DFT results

1. isolated W adatom at the B-type step (triangular microfacet) on Al(111): RPBE (remark: the same calculation in r2SCAN+rVV10 missed its lab check on barriers; the adatom is metastable, as it's lower once it enters or rearranges the surface; it may sink or react before it hops; the adatom is partly embedded, or the surface buckles under it) activation energy for adatom hopping along the foot of the step 0.293 eV